Relaxed structures from a DFT study of interstitial C at the Σ5 (210)[001] symmetric tilt grain boundary in fcc Cu; one C atom per 0.14 nm² of boundary, pulled along its normal at 0 K with the lateral lattice held, 30-site bicrystal 3.6 Å across at its narrowest with boundaries 12 Å apart

They can include metastable forms, forms that only their symmetry keeps from distorting, and reference structures, such as a clean host or a free molecule. Many lattices were held, and may come from another functional. Learned potentials proposed many of the starting structures, and made any amorphous part.

A periodic cell (2 C and 30 Cu atoms), relaxed in r2SCAN with the lattice held, which leaves a compressive stress of 2.5 GPa along z:
32
Lattice="3.5824 0 0 -1.7912 4.0053 0 0 0 24.7326" pbc="T T T"
C 2.68 1.9 0.007
Cu -0.903 3.934 0.007
Cu 0.892 2.371 1.158
Cu 2.684 0.799 1.736
Cu -0.899 3.25 2.632
Cu 0.892 1.611 3.455
Cu 2.683 0.014 4.183
Cu -0.898 2.413 5.01
Cu 0.893 0.799 5.801
Cu 0.894 3.208 6.58
Cu 2.685 1.594 7.37
Cu -0.896 3.993 8.197
Cu 0.895 2.397 8.926
Cu 2.686 0.757 9.749
Cu -0.897 3.209 10.645
Cu 0.895 1.637 11.222
Cu 2.69 0.075 12.374
C -0.892 2.108 12.374
Cu 0.898 1.637 13.525
Cu -0.895 3.209 14.102
Cu 2.688 0.758 14.998
Cu 0.896 2.398 15.821
Cu -0.895 3.994 16.549
Cu 2.686 1.596 17.376
Cu 0.894 3.21 18.167
Cu 0.893 0.8 18.946
Cu -0.898 2.415 19.737
Cu 2.683 0.016 20.564
Cu 0.891 1.612 21.292
Cu -0.901 3.252 22.115
Cu 2.682 0.801 23.011
Cu 0.89 2.372 23.588

A periodic cell (2 C and 30 Cu atoms), relaxed in r2SCAN with the lattice held, which leaves a tensile stress of 4.1 GPa along z:
32
Lattice="3.5824 0 0 -1.7912 4.0053 0 0 0 25.4746" pbc="T T T"
C 2.685 1.776 0.006
Cu -0.901 3.831 0.007
Cu 0.892 2.283 1.178
Cu 2.685 0.721 1.789
Cu -0.899 3.182 2.715
Cu 0.892 1.565 3.548
Cu 0.893 3.981 4.311
Cu -0.897 2.39 5.163
Cu 0.894 0.791 5.969
Cu 0.894 3.212 6.783
Cu 2.685 1.613 7.59
Cu 0.894 0.023 8.441
Cu 0.895 2.438 9.203
Cu 2.686 0.82 10.037
Cu -0.898 3.282 10.961
Cu 0.895 1.721 11.573
Cu 2.688 0.171 12.744
C -0.896 2.226 12.744
Cu 0.895 1.719 13.916
Cu -0.898 3.281 14.526
Cu 2.686 0.82 15.451
Cu 0.895 2.438 16.285
Cu 0.895 0.022 17.046
Cu 2.685 1.613 17.899
Cu 0.895 3.212 18.704
Cu 0.894 0.791 19.519
Cu -0.897 2.389 20.325
Cu 0.894 3.98 21.177
Cu 0.893 1.564 21.939
Cu -0.897 3.181 22.773
Cu 2.686 0.72 23.698
Cu 0.894 2.282 24.31

A periodic cell (2 C and 30 Cu atoms), relaxed in r2SCAN with the lattice held, which leaves a tensile stress of 9.5 GPa along z:
32
Lattice="3.5824 0 0 -1.7912 4.0053 0 0 0 26.2165" pbc="T T T"
C 2.692 1.706 0.004
Cu -0.9 3.779 0.004
Cu 0.893 2.244 1.198
Cu 2.686 0.688 1.834
Cu -0.897 3.155 2.796
Cu 0.894 1.551 3.64
Cu 0.895 3.97 4.433
Cu -0.896 2.388 5.312
Cu 0.895 0.797 6.135
Cu 0.896 3.223 6.983
Cu 2.686 1.633 7.807
Cu 0.895 0.051 8.684
Cu 0.896 2.47 9.479
Cu 2.687 0.865 10.323
Cu -0.897 3.333 11.283
Cu 0.896 1.777 11.921
Cu 2.688 0.238 13.112
C -0.898 2.311 13.112
Cu 0.895 1.772 14.306
Cu -0.898 3.329 14.942
Cu 2.687 0.862 15.903
Cu 0.896 2.466 16.747
Cu 0.895 0.048 17.541
Cu 2.686 1.63 18.42
Cu 0.895 3.221 19.243
Cu 0.895 0.794 20.091
Cu -0.896 2.385 20.914
Cu 0.895 3.968 21.793
Cu 0.894 1.549 22.586
Cu -0.896 3.153 23.43
Cu 2.688 0.685 24.391
Cu 0.897 2.241 25.029

A periodic cell (2 C and 30 Cu atoms), relaxed in r2SCAN with the lattice held, which leaves a tensile stress of 13.5 GPa along z:
32
Lattice="3.5824 0 0 -1.7912 4.0053 0 0 0 26.9585" pbc="T T T"
C 2.697 1.669 0.002
Cu -0.897 3.755 0.002
Cu 0.899 2.225 1.215
Cu 2.692 0.673 1.873
Cu -0.893 3.141 2.873
Cu 0.898 1.543 3.729
Cu 0.899 3.962 4.556
Cu -0.891 2.384 5.459
Cu 0.899 0.797 6.301
Cu 0.9 3.225 7.183
Cu 2.69 1.638 8.025
Cu 0.899 0.059 8.928
Cu 0.9 2.478 9.756
Cu 2.691 0.88 10.611
Cu -0.894 3.349 11.611
Cu 0.899 1.797 12.27
Cu 2.69 0.267 13.482
C -0.9 2.353 13.482
Cu 0.895 1.797 14.693
Cu -0.898 3.349 15.352
Cu 2.687 0.88 16.351
Cu 0.896 2.477 17.207
Cu 0.895 0.058 18.035
Cu 2.686 1.637 18.938
Cu 0.895 3.224 19.781
Cu 0.895 0.796 20.662
Cu -0.895 2.383 21.504
Cu 0.895 3.961 22.408
Cu 0.894 1.542 23.235
Cu -0.897 3.141 24.091
Cu 2.688 0.672 25.09
Cu 0.895 2.224 25.75

A periodic cell (2 C and 30 Cu atoms), relaxed in r2SCAN with the lattice held, which leaves a tensile stress of 16.4 GPa along z:
32
Lattice="3.5824 0 0 -1.7912 4.0053 0 0 0 27.7005" pbc="T T T"
C 2.715 1.663 0
Cu -0.899 3.753 0
Cu 0.901 2.223 1.226
Cu 2.694 0.673 1.905
Cu -0.891 3.138 2.945
Cu 0.9 1.542 3.809
Cu 0.901 3.96 4.673
Cu -0.889 2.383 5.601
Cu 0.9 0.796 6.464
Cu 0.9 3.223 7.381
Cu 2.691 1.637 8.244
Cu 0.9 0.059 9.172
Cu 0.901 2.476 10.037
Cu 2.692 0.88 10.903
Cu -0.892 3.344 11.943
Cu 0.9 1.795 12.623
C -0.892 2.352 13.849
Cu 2.684 0.264 13.85
Cu 0.895 1.793 15.077
Cu -0.897 3.344 15.755
Cu 2.689 0.878 16.796
Cu 0.9 2.474 17.662
Cu 0.899 0.057 18.527
Cu 2.69 1.634 19.455
Cu 0.9 3.22 20.318
Cu 0.9 0.793 21.235
Cu -0.889 2.38 22.098
Cu 0.902 3.957 23.026
Cu 0.901 1.54 23.891
Cu -0.89 3.136 24.755
Cu 2.695 0.671 25.796
Cu 0.903 2.222 26.473

A periodic cell (2 C and 30 Cu atoms), relaxed in r2SCAN with the lattice held, which leaves a tensile stress of 18.7 GPa along z:
32
Lattice="3.5824 0 0 -1.7912 4.0053 0 0 0 28.4425" pbc="T T T"
Cu 0.892 2.248 1.234
Cu 2.686 0.699 1.934
Cu -0.897 3.153 3.021
Cu 0.895 1.555 3.895
Cu 0.897 3.967 4.802
Cu -0.894 2.384 5.749
Cu 0.897 0.795 6.635
Cu 0.897 3.219 7.581
Cu 2.688 1.63 8.467
Cu 0.897 0.048 9.411
Cu 0.9 2.461 10.315
Cu 2.691 0.864 11.191
Cu -0.892 3.318 12.273
Cu 0.901 1.77 12.977
Cu 2.691 0.234 14.211
C -0.895 2.323 14.214
Cu 0.902 1.767 15.454
Cu -0.89 3.317 16.152
Cu 2.695 0.863 17.24
Cu 0.904 2.46 18.113
Cu 0.902 0.049 19.021
Cu 2.692 1.632 19.968
Cu 0.902 3.221 20.854
Cu 0.901 0.798 21.8
Cu -0.888 2.387 22.685
Cu 0.901 3.969 23.633
Cu 0.9 1.557 24.535
Cu -0.892 3.153 25.411
Cu 2.692 0.7 26.496
Cu 0.898 2.247 27.198
C 2.725 1.69 28.436
Cu -0.911 3.78 28.435

A periodic cell (2 C and 30 Cu atoms), relaxed in r2SCAN with the lattice held, which leaves a tensile stress of 20.2 GPa along z:
32
Lattice="3.5824 0 0 -1.7912 4.0053 0 0 0 29.1844" pbc="T T T"
C 2.752 1.735 0.006
Cu 0.924 2.278 1.24
Cu 2.715 0.735 1.972
Cu -0.87 3.173 3.097
Cu 0.922 1.572 3.989
Cu 0.922 3.978 4.927
Cu -0.869 2.389 5.896
Cu 0.92 0.794 6.809
Cu 0.919 3.212 7.78
Cu 2.707 1.618 8.693
Cu 0.916 0.028 9.664
Cu 0.917 2.434 10.6
Cu 2.708 0.834 11.493
Cu -0.876 3.274 12.616
Cu 0.917 1.729 13.344
Cu 2.676 0.187 14.591
C -0.877 2.273 14.589
Cu 0.877 1.727 15.837
Cu -0.912 3.273 16.562
Cu 2.671 0.834 17.687
Cu 0.882 2.435 18.578
Cu 0.881 0.03 19.517
Cu 2.67 1.62 20.488
Cu 0.88 3.215 21.399
Cu 0.881 0.797 22.37
Cu -0.909 2.392 23.285
Cu 0.882 3.983 24.253
Cu 0.882 1.578 25.193
Cu -0.913 3.179 26.086
Cu 2.669 0.739 27.212
Cu 0.871 2.287 27.929
Cu -0.923 3.822 29.177

A periodic cell (2 C and 30 Cu atoms), relaxed in r2SCAN with the lattice held, which leaves a tensile stress of 15.4 GPa along z:
32
Lattice="3.5824 0 0 -1.7912 4.0053 0 0 0 29.9264" pbc="T T T"
Cu 1.797 1.234 0.248
C 0.005 1.177 0.329
Cu 0.005 1.013 2.342
Cu 0.007 3.295 3.628
Cu 1.798 1.652 4.344
Cu 0.007 0.056 5.251
Cu 0.007 2.424 6.151
Cu 1.796 0.807 7.059
Cu 1.796 3.198 7.904
Cu 0.003 1.58 8.811
Cu 0.003 3.948 9.712
Cu 1.794 2.352 10.618
Cu 0.004 0.71 11.334
Cu 0.004 3 12.612
C 0.006 2.842 14.625
Cu 1.797 2.784 14.703
Cu 1.803 0.384 15.892
Cu 0.009 1.99 16.584
Cu 1.8 3.544 17.64
Cu 1.799 1.093 18.46
Cu 0.008 2.614 19.346
Cu 0.006 0.149 20.242
Cu 1.797 1.697 21.113
Cu 0.006 3.241 21.999
Cu 0.006 0.78 22.881
Cu 1.798 2.323 23.768
Cu 0.006 3.871 24.638
Cu 0.005 1.407 25.534
Cu 1.795 2.928 26.42
Cu 1.795 0.477 27.24
Cu 0.002 2.031 28.296
Cu 1.792 3.635 28.988

A periodic cell (2 C and 30 Cu atoms), relaxed in r2SCAN with the lattice held, which leaves a tensile stress of 20.8 GPa along z:
32
Lattice="3.5824 0 0 -1.7912 4.0053 0 0 0 29.5554" pbc="T T T"
C 2.748 1.767 0.002
Cu -0.926 3.852 -0.001
Cu 0.901 2.311 1.251
Cu 2.695 0.765 1.988
Cu -0.885 3.197 3.134
Cu 0.909 1.593 4.036
Cu 0.91 3.995 4.99
Cu -0.879 2.4 5.971
Cu 0.911 0.801 6.895
Cu 0.911 3.215 7.874
Cu 2.702 1.617 8.798
Cu 0.912 0.021 9.78
Cu 0.914 2.421 10.737
Cu 2.706 0.816 11.639
Cu -0.875 3.244 12.787
Cu 0.915 1.701 13.528
Cu 2.663 0.153 14.78
C -0.842 2.237 14.771
Cu 0.884 1.692 16.03
Cu -0.903 3.237 16.762
Cu 2.68 0.806 17.908
Cu 0.892 2.41 18.808
Cu 0.889 0.009 19.766
Cu 2.68 1.605 20.744
Cu 0.89 3.205 21.67
Cu 0.891 0.791 22.651
Cu -0.898 2.39 23.576
Cu 0.894 3.987 24.557
Cu 0.894 1.587 25.516
Cu -0.897 3.193 26.421
Cu 2.687 0.764 27.568
Cu 0.892 2.31 28.305

A periodic cell (2 C and 30 Cu atoms), relaxed in r2SCAN with the lattice held, which leaves a tensile stress of 16.3 GPa along z:
32
Lattice="3.5824 0 0 -1.7912 4.0053 0 0 0 29.7409" pbc="T T T"
Cu 1.786 3.666 0.927
Cu -0.003 2.045 1.638
Cu 1.788 0.459 2.703
Cu 1.787 2.896 3.52
Cu -0.004 1.356 4.416
Cu -0.002 3.797 5.316
Cu 1.79 2.229 6.197
Cu 0 0.667 7.084
Cu 0 3.107 7.973
Cu 1.792 1.541 8.871
Cu 1.792 3.981 9.733
Cu 0.002 2.416 10.639
Cu 1.794 0.885 11.569
Cu 1.795 3.329 12.324
Cu 0.006 1.718 13.459
Cu 1.798 0.061 14.167
C 0.009 2.497 15.319
Cu 1.8 1.928 15.897
Cu 0.009 3.386 17.091
Cu 0.009 1.016 18.114
Cu 1.8 2.636 18.938
Cu 1.8 0.222 19.806
Cu 0.008 1.833 20.736
Cu 1.8 3.433 21.635
Cu 1.799 1.028 22.5
Cu 0.009 2.634 23.414
Cu 0.008 0.247 24.314
Cu 1.798 1.83 25.243
Cu 0.007 3.464 25.955
Cu 0.01 1.183 27.371
C 0.004 1.227 29.402
Cu 1.795 1.282 29.489

A periodic cell (2 C and 30 Cu atoms), relaxed in PBEsol with the lattice held, which leaves a compressive stress of 2.3 GPa along z:
32
Lattice="3.5692 0 0 -1.7846 3.9905 0 0 0 24.6412" pbc="T T T"
C 2.669 1.905 -0.002
Cu -0.898 3.927 -0.002
Cu 0.886 2.358 1.142
Cu 2.672 0.793 1.712
Cu -0.898 3.234 2.608
Cu 0.888 1.6 3.431
Cu 2.672 0.011 4.157
Cu -0.896 2.402 4.981
Cu 0.889 0.793 5.77
Cu 0.889 3.193 6.547
Cu 2.674 1.585 7.336
Cu -0.894 3.975 8.16
Cu 0.891 2.386 8.887
Cu 2.676 0.752 9.709
Cu -0.894 3.192 10.605
Cu 0.891 1.628 11.176
Cu 2.678 0.058 12.319
C -0.89 2.08 12.318
Cu 0.895 1.626 13.462
Cu -0.892 3.19 14.033
Cu 2.678 0.75 14.929
Cu 0.893 2.384 15.751
Cu -0.892 3.973 16.478
Cu 2.676 1.583 17.302
Cu 0.891 3.192 18.091
Cu 0.891 0.792 18.868
Cu -0.894 2.401 19.657
Cu 2.674 0.01 20.481
Cu 0.889 1.6 21.207
Cu -0.895 3.234 22.03
Cu 2.674 0.793 22.926
Cu 0.888 2.358 23.496

A periodic cell (2 C and 30 Cu atoms), relaxed in PBEsol with the lattice held, which leaves a tensile stress of 4.5 GPa along z:
32
Lattice="3.5692 0 0 -1.7846 3.9905 0 0 0 25.3805" pbc="T T T"
Cu -0.903 3.832 -0.002
Cu 0.884 2.278 1.162
Cu 2.67 0.722 1.765
Cu -0.9 3.172 2.692
Cu 0.884 1.561 3.524
Cu 0.885 3.968 4.285
Cu -0.899 2.383 5.133
Cu 0.886 0.79 5.938
Cu 0.886 3.201 6.75
Cu 2.67 1.608 7.555
Cu 0.887 0.023 8.403
Cu 0.888 2.431 9.164
Cu 2.673 0.819 9.996
Cu -0.897 3.269 10.921
Cu 0.889 1.713 11.526
Cu 2.67 0.156 12.688
C -0.9 2.198 12.688
Cu 0.878 1.71 13.852
Cu -0.906 3.266 14.456
Cu 2.665 0.816 15.382
Cu 0.881 2.428 16.214
Cu 0.881 0.021 16.975
Cu 2.665 1.606 17.823
Cu 0.881 3.199 18.628
Cu 0.881 0.787 19.44
Cu -0.903 2.38 20.245
Cu 0.881 3.965 21.093
Cu 0.88 1.557 21.855
Cu -0.903 3.169 22.687
Cu 2.667 0.719 23.611
Cu 0.882 2.274 24.217
C 2.667 1.79 25.378

A periodic cell (2 C and 30 Cu atoms), relaxed in PBEsol with the lattice held, which leaves a tensile stress of 10.0 GPa along z:
32
Lattice="3.5692 0 0 -1.7846 3.9905 0 0 0 26.1197" pbc="T T T"
C 2.667 1.712 0.002
Cu -0.906 3.772 0.002
Cu 0.879 2.226 1.183
Cu 2.665 0.677 1.816
Cu -0.905 3.132 2.776
Cu 0.88 1.533 3.619
Cu 0.881 3.943 4.413
Cu -0.903 2.367 5.286
Cu 0.881 0.783 6.108
Cu 0.882 3.2 6.954
Cu 2.667 1.615 7.777
Cu 0.883 0.039 8.65
Cu 0.884 2.449 9.444
Cu 2.669 0.85 10.287
Cu -0.901 3.305 11.248
Cu 0.885 1.755 11.878
Cu 2.672 0.213 13.061
C -0.908 2.272 13.062
Cu 0.88 1.758 14.244
Cu -0.905 3.307 14.875
Cu 2.665 0.853 15.836
Cu 0.881 2.452 16.678
Cu 0.881 0.041 17.472
Cu 2.665 1.618 18.345
Cu 0.881 3.203 19.168
Cu 0.88 0.786 20.014
Cu -0.903 2.37 20.836
Cu 0.88 3.947 21.709
Cu 0.88 1.537 22.503
Cu -0.904 3.136 23.346
Cu 2.667 0.68 24.308
Cu 0.881 2.231 24.937

A periodic cell (2 C and 30 Cu atoms), relaxed in PBEsol with the lattice held, which leaves a tensile stress of 14.1 GPa along z:
32
Lattice="3.5692 0 0 -1.7846 3.9905 0 0 0 26.8589" pbc="T T T"
Cu 0.879 2.21 1.196
Cu 2.666 0.662 1.847
Cu -0.905 3.119 2.848
Cu 0.88 1.525 3.703
Cu 0.881 3.935 4.53
Cu -0.903 2.362 5.428
Cu 0.881 0.781 6.27
Cu 0.882 3.199 7.149
Cu 2.666 1.617 7.992
Cu 0.882 0.045 8.889
Cu 0.883 2.455 9.718
Cu 2.668 0.861 10.571
Cu -0.903 3.317 11.572
Cu 0.883 1.77 12.224
Cu 2.669 0.233 13.424
C -0.911 2.307 13.425
Cu 0.878 1.77 14.625
Cu -0.908 3.317 15.277
Cu 2.663 0.861 16.277
Cu 0.879 2.454 17.131
Cu 0.878 0.044 17.96
Cu 2.662 1.617 18.857
Cu 0.879 3.198 19.7
Cu 0.878 0.779 20.579
Cu -0.905 2.361 21.42
Cu 0.879 3.934 22.319
Cu 0.878 1.523 23.147
Cu -0.906 3.117 24.001
Cu 2.666 0.66 25
Cu 0.88 2.207 25.654
C 2.678 1.671 26.853
Cu -0.912 3.746 26.853

A periodic cell (2 C and 30 Cu atoms), relaxed in PBEsol with the lattice held, which leaves a tensile stress of 17.1 GPa along z:
32
Lattice="3.5692 0 0 -1.7846 3.9905 0 0 0 27.5982" pbc="T T T"
Cu 0.893 2.221 1.207
Cu 2.677 0.675 1.877
Cu -0.894 3.126 2.919
Cu 0.889 1.533 3.783
Cu 0.89 3.94 4.65
Cu -0.894 2.366 5.572
Cu 0.889 0.783 6.434
Cu 0.889 3.199 7.348
Cu 2.672 1.616 8.211
Cu 0.888 0.043 9.131
Cu 0.889 2.449 9.998
Cu 2.673 0.856 10.862
Cu -0.898 3.306 11.904
Cu 0.888 1.761 12.576
Cu 2.666 0.224 13.79
C -0.904 2.304 13.791
Cu 0.877 1.762 15.005
Cu -0.908 3.306 15.676
Cu 2.663 0.856 16.718
Cu 0.879 2.448 17.583
Cu 0.878 0.042 18.449
Cu 2.662 1.615 19.371
Cu 0.878 3.199 20.233
Cu 0.878 0.783 21.146
Cu -0.906 2.365 22.01
Cu 0.879 3.94 22.931
Cu 0.878 1.533 23.796
Cu -0.907 3.126 24.662
Cu 2.663 0.675 25.702
Cu 0.876 2.22 26.375
C 2.681 1.678 27.59
Cu -0.904 3.758 27.588

A periodic cell (2 C and 30 Cu atoms), relaxed in PBEsol with the lattice held, which leaves a tensile stress of 19.3 GPa along z:
32
Lattice="3.5692 0 0 -1.7846 3.9905 0 0 0 28.3374" pbc="T T T"
Cu 0.892 2.247 1.212
Cu 2.677 0.702 1.899
Cu -0.894 3.143 2.986
Cu 0.89 1.548 3.864
Cu 0.891 3.948 4.77
Cu -0.893 2.369 5.71
Cu 0.89 0.783 6.599
Cu 0.89 3.194 7.541
Cu 2.673 1.608 8.429
Cu 0.889 0.028 9.371
Cu 0.89 2.429 10.276
Cu 2.674 0.834 11.154
Cu -0.896 3.274 12.237
Cu 0.889 1.73 12.929
Cu 2.667 0.189 14.153
C -0.901 2.27 14.154
Cu 0.88 1.727 15.381
Cu -0.905 3.272 16.067
Cu 2.666 0.831 17.155
Cu 0.882 2.426 18.033
Cu 0.88 0.025 18.939
Cu 2.665 1.604 19.879
Cu 0.881 3.19 20.767
Cu 0.882 0.78 21.71
Cu -0.902 2.366 22.598
Cu 0.883 3.945 23.54
Cu 0.881 1.545 24.445
Cu -0.903 3.14 25.323
Cu 2.668 0.701 26.406
Cu 0.882 2.244 27.099
C 2.681 1.703 28.322
Cu -0.901 3.784 28.322

A periodic cell (2 C and 30 Cu atoms), relaxed in PBEsol with the lattice held, which leaves a tensile stress of 20.9 GPa along z:
32
Lattice="3.5692 0 0 -1.7846 3.9905 0 0 0 29.0767" pbc="T T T"
Cu 0.893 2.284 1.218
Cu 2.676 0.74 1.928
Cu -0.895 3.166 3.056
Cu 0.889 1.567 3.952
Cu 0.889 3.96 4.891
Cu -0.895 2.372 5.854
Cu 0.887 0.78 6.769
Cu 0.887 3.185 7.737
Cu 2.67 1.594 8.652
Cu 0.885 0.006 9.614
Cu 0.886 2.399 10.555
Cu 2.67 0.8 11.451
Cu -0.901 3.227 12.578
Cu 0.884 1.684 13.289
Cu 2.666 0.142 14.521
C -0.905 2.222 14.523
Cu 0.879 1.684 15.755
Cu -0.906 3.228 16.463
Cu 2.663 0.803 17.593
Cu 0.879 2.401 18.49
Cu 0.877 0.008 19.43
Cu 2.662 1.597 20.393
Cu 0.877 3.189 21.309
Cu 0.878 0.784 22.276
Cu -0.906 2.376 23.191
Cu 0.878 3.964 24.154
Cu 0.877 1.57 25.095
Cu -0.908 3.169 25.991
Cu 2.66 0.743 27.119
Cu 0.874 2.285 27.829
C 2.662 1.747 29.062
Cu -0.896 3.827 29.062

A periodic cell (2 C and 30 Cu atoms), relaxed in PBEsol with the lattice held, which leaves a tensile stress of 22.1 GPa along z:
32
Lattice="3.5692 0 0 -1.7846 3.9905 0 0 0 29.8159" pbc="T T T"
Cu 0.879 2.328 1.22
Cu 2.664 0.787 1.954
Cu -0.904 3.197 3.125
Cu 0.88 1.592 4.045
Cu 0.88 3.978 5.017
Cu -0.905 2.382 6
Cu 0.879 0.784 6.94
Cu 0.88 3.182 7.932
Cu 2.662 1.582 8.876
Cu -0.907 3.975 9.862
Cu 0.88 2.369 10.833
Cu 2.665 0.765 11.753
Cu -0.904 3.177 12.925
Cu 0.881 1.637 13.657
Cu 2.665 0.089 14.889
C -0.913 2.169 14.892
Cu 0.877 1.632 16.131
Cu -0.907 3.175 16.852
Cu 2.662 0.763 18.031
Cu 0.879 2.367 18.952
Cu -0.907 3.974 19.925
Cu 2.661 1.582 20.91
Cu 0.879 3.182 21.853
Cu 0.881 0.785 22.846
Cu -0.903 2.384 23.786
Cu 0.883 3.98 24.769
Cu 0.883 1.596 25.74
Cu -0.903 3.201 26.661
Cu 2.666 0.789 27.838
Cu 0.881 2.331 28.562
C 2.667 1.796 29.801
Cu -0.904 3.875 29.802

A periodic cell (2 C and 30 Cu atoms), relaxed in PBEsol with the lattice held, which leaves a tensile stress of 22.8 GPa along z:
32
Lattice="3.5692 0 0 -1.7846 3.9905 0 0 0 30.5551" pbc="T T T"
Cu 0.878 2.386 1.224
Cu 2.661 0.844 1.963
Cu -0.908 3.237 3.187
Cu 0.877 1.625 4.141
Cu 2.66 0.007 5.147
Cu -0.91 2.391 6.152
Cu 0.873 0.784 7.121
Cu 0.872 3.174 8.133
Cu 2.656 1.567 9.103
Cu -0.915 3.951 10.109
Cu 0.87 2.335 11.111
Cu 2.654 0.724 12.06
Cu -0.914 3.12 13.273
Cu 0.869 1.579 14.02
Cu 2.645 0.03 15.257
C -0.879 2.109 15.261
Cu 0.881 1.578 16.498
Cu -0.903 3.119 17.242
Cu 2.663 0.724 18.464
Cu 0.879 2.335 19.416
Cu -0.906 3.953 20.421
Cu 2.664 1.569 21.429
Cu 0.881 3.174 22.395
Cu 0.882 0.785 23.408
Cu -0.902 2.392 24.377
Cu 2.669 0.008 25.384
Cu 0.883 1.625 26.386
Cu -0.902 3.236 27.338
Cu 2.667 0.84 28.553
Cu 0.883 2.381 29.302
C 2.646 1.855 30.54
Cu -0.896 3.933 30.536

A periodic cell (2 C and 30 Cu atoms), relaxed in PBEsol with the lattice held, which leaves a tensile stress of 23.1 GPa along z:
32
Lattice="3.5692 0 0 -1.7846 3.9905 0 0 0 30.9248" pbc="T T T"
Cu 0.882 2.41 1.229
Cu 2.666 0.867 1.97
Cu -0.903 3.255 3.221
Cu 0.88 1.641 4.198
Cu 2.664 0.018 5.213
Cu -0.908 2.396 6.231
Cu 0.874 0.787 7.208
Cu 0.872 3.175 8.232
Cu 2.655 1.565 9.206
Cu -0.917 3.946 10.218
Cu 0.867 2.324 11.232
Cu 2.647 0.71 12.207
Cu -0.922 3.1 13.459
Cu 0.855 1.553 14.183
Cu 2.628 0.013 15.43
C -0.841 2.097 15.446
Cu 0.895 1.565 16.665
Cu -0.889 3.106 17.42
Cu 2.675 0.719 18.683
Cu 0.891 2.334 19.664
Cu -0.895 3.954 20.671
Cu 2.675 1.572 21.687
Cu 0.891 3.18 22.667
Cu 0.891 0.792 23.69
Cu -0.893 2.401 24.667
Cu 2.677 0.021 25.682
Cu 0.891 1.642 26.696
Cu -0.892 3.256 27.677
Cu 2.673 0.868 28.931
Cu 0.891 2.411 29.675
C 2.627 1.881 30.913
Cu -0.877 3.958 30.914

A periodic cell (2 C and 30 Cu atoms), relaxed in RPBE with the lattice held, which leaves a compressive stress of 1.4 GPa along z:
32
Lattice="3.6793 0 0 -1.8397 4.1136 0 0 0 25.4016" pbc="T T T"
C 2.754 1.956 0.003
Cu -0.924 3.997 0.004
Cu 0.913 2.413 1.178
Cu 2.754 0.811 1.745
Cu -0.927 3.328 2.692
Cu 0.913 1.643 3.537
Cu 2.752 0.006 4.284
Cu -0.926 2.472 5.139
Cu 0.913 0.814 5.952
Cu 0.912 3.29 6.756
Cu 2.752 1.633 7.569
Cu -0.927 4.099 8.424
Cu 0.913 2.462 9.171
Cu 2.752 0.777 10.016
Cu -0.929 3.295 10.962
Cu 0.911 1.694 11.53
Cu 2.757 0.106 12.704
C -0.924 2.148 12.703
Cu 0.921 1.688 13.88
Cu -0.92 3.29 14.446
Cu 2.76 0.774 15.393
Cu 0.92 2.459 16.238
Cu -0.92 4.096 16.985
Cu 2.759 1.631 17.84
Cu 0.92 3.288 18.653
Cu 0.919 0.813 19.457
Cu -0.921 2.47 20.27
Cu 2.758 0.005 21.124
Cu 0.918 1.642 21.872
Cu -0.921 3.327 22.717
Cu 2.759 0.81 23.663
Cu 0.92 2.412 24.23

A periodic cell (2 C and 30 Cu atoms), relaxed in RPBE with the lattice held, which leaves a tensile stress of 3.7 GPa along z:
32
Lattice="3.6793 0 0 -1.8397 4.1136 0 0 0 26.1636" pbc="T T T"
C 2.748 1.843 0.002
Cu -0.927 3.9 0.003
Cu 0.912 2.334 1.2
Cu 2.753 0.74 1.795
Cu -0.927 3.268 2.777
Cu 0.912 1.603 3.631
Cu 0.913 4.085 4.415
Cu -0.926 2.451 5.295
Cu 0.913 0.808 6.123
Cu 0.914 3.294 6.967
Cu 2.753 1.651 7.795
Cu 0.914 0.017 8.675
Cu 0.915 2.498 9.459
Cu 2.754 0.834 10.313
Cu -0.927 3.362 11.293
Cu 0.913 1.769 11.89
Cu 2.756 0.199 13.085
C -0.92 2.256 13.084
Cu 0.917 1.768 14.28
Cu -0.923 3.361 14.877
Cu 2.757 0.833 15.858
Cu 0.918 2.497 16.712
Cu 0.917 0.015 17.496
Cu 2.755 1.649 18.376
Cu 0.916 3.291 19.205
Cu 0.916 0.805 20.048
Cu -0.924 2.447 20.877
Cu 0.915 4.08 21.756
Cu 0.914 1.598 22.541
Cu -0.925 3.262 23.395
Cu 2.755 0.734 24.373
Cu 0.915 2.326 24.974

A periodic cell (2 C and 30 Cu atoms), relaxed in RPBE with the lattice held, which leaves a tensile stress of 7.8 GPa along z:
32
Lattice="3.6793 0 0 -1.8397 4.1136 0 0 0 26.9256" pbc="T T T"
C 2.77 1.775 -0.001
Cu -0.926 3.842 -0.001
Cu 0.92 2.289 1.215
Cu 2.76 0.699 1.833
Cu -0.921 3.233 2.855
Cu 0.917 1.58 3.719
Cu 0.918 4.062 4.539
Cu -0.921 2.435 5.445
Cu 0.917 0.799 6.291
Cu 0.917 3.288 7.171
Cu 2.756 1.652 8.017
Cu 0.916 0.025 8.923
Cu 0.918 2.508 9.742
Cu 2.756 0.855 10.607
Cu -0.925 3.388 11.63
Cu 0.915 1.798 12.245
Cu 2.755 0.247 13.463
C -0.909 2.317 13.466
Cu 0.921 1.808 14.675
Cu -0.92 3.396 15.3
Cu 2.761 0.862 16.317
Cu 0.922 2.514 17.181
Cu 0.92 0.031 18.001
Cu 2.759 1.657 18.907
Cu 0.919 3.292 19.754
Cu 0.919 0.802 20.633
Cu -0.921 2.437 21.48
Cu 0.918 4.063 22.386
Cu 0.916 1.58 23.206
Cu -0.923 3.232 24.07
Cu 2.758 0.697 25.091
Cu 0.916 2.286 25.712

A periodic cell (2 C and 30 Cu atoms), relaxed in RPBE with the lattice held, which leaves a tensile stress of 10.7 GPa along z:
32
Lattice="3.6793 0 0 -1.8397 4.1136 0 0 0 27.6877" pbc="T T T"
C 2.781 1.742 0.001
Cu -0.93 3.822 0
Cu 0.916 2.276 1.232
Cu 2.758 0.689 1.866
Cu -0.924 3.225 2.934
Cu 0.916 1.576 3.81
Cu 0.917 4.057 4.666
Cu -0.922 2.434 5.597
Cu 0.916 0.8 6.464
Cu 0.917 3.29 7.379
Cu 2.756 1.657 8.247
Cu 0.916 0.033 9.177
Cu 0.919 2.514 10.033
Cu 2.757 0.866 10.909
Cu -0.925 3.402 11.979
Cu 0.915 1.815 12.61
Cu 2.751 0.27 13.845
C -0.904 2.349 13.845
Cu 0.915 1.818 15.076
Cu -0.925 3.404 15.712
Cu 2.757 0.869 16.779
Cu 0.919 2.517 17.654
Cu 0.917 0.035 18.51
Cu 2.756 1.659 19.441
Cu 0.918 3.292 20.309
Cu 0.916 0.803 21.223
Cu -0.922 2.435 22.091
Cu 0.917 4.059 23.021
Cu 0.916 1.578 23.878
Cu -0.924 3.226 24.753
Cu 2.758 0.692 25.822
Cu 0.916 2.277 26.455
